First-principles data

When Ni4Pt2Pd2Si3Ge (Pm) is calculated with MACE-MPA-0 (machine-learned potential), the volume is 13.1 Å³ per atom. We ran HSE12s on the (11-20) surface of ordered Cd0.5Hg0.5S (P3m1) (thickness t = 6.2 Å) (remark: doubtful: it includes the strain energy of another functional's geometry) and found that its surface energy is 0.32 J/m². When Ga5In4Zn (P1) is calculated with DFT-LDA, the density of states within about 0.4 eV of the Fermi level is 0.394 states/eV per atom. We ran HSE06 hybrid DFT on ordered In0.25Ga0.75 (P4mm) and found that its density of states within about 0.4 eV of the Fermi level is 0.350 states/eV per atom. We ran HSE06 hybrid DFT on the (110) surface of Ir2CoZn (P4mm) (7.6 Å film) and found that its net moment is 0.68 μB per atom. We ran DFT-LDA on a neutral vacant Hf site (VHf) (18-fold site) in Co12Hf2Si7 (P-6) (42-atom host supercell, chemical potentials taken from the elemental phases) (remark: doubtful: it includes the strain energy of another functional's geometry) and found that its defect formation energy is 4.85 eV. When the (10-10) surface of PdNbSi (P-62m) (thickness t = 3.7 Å) is calculated with HSE06 hybrid DFT (remark: doubtful: it includes the strain energy of another functional's geometry), the surface energy is 2.14 J/m². When a neutral vacant Mg site (VMg) in Ag2MgCa3 (P4/mmm) (24 atoms per supercell) is calculated with DFT (PBEsol), the density of states within about 0.4 eV of the Fermi level is 0.704 states/eV per atom. We ran AM05 on Ga2Al2Se3S2 (Cm) and found that its density of states within about 0.4 eV of the Fermi level is 0.212 states/eV per atom. We ran r2SCAN meta-GGA on In substituting for Si (site 1 of 3) in SnSi7C8 (Fmm2) (1 in 14) and found that its lattice constant a is 6.286 Å, its lattice constant b is 12.70 Å, its lattice constant c is 9.032 Å, its mean distance from the doped site to its 4 nearest neighbours is 2.161 Å and its change in volume per atom is 3.051 %. When Al3AgAs2Te2 (P-4m2) is calculated with DFT (PBEsol) (remark: doubtful), the hole mass (harmonic mean over directions) is 0.644 m_e. In the lab, undoped GaLaO3 (orthorhombic perovskite, Pnma) shows a band gap of 4.4 eV. We ran HISS on Se incorporated on the O sublattice (SeO) (site 2 of 2) in orthorhombic perovskite GaLaO3 (1 of 24 replaced) (remark: doubtful: the cells may differ in a second way, such as a distortion that only some of them made, so their differences needn't come from the stated change) and found that its calculated widest gap near the Fermi level is 5.089 eV and its calculated gap between filled and empty levels is 5.089 eV.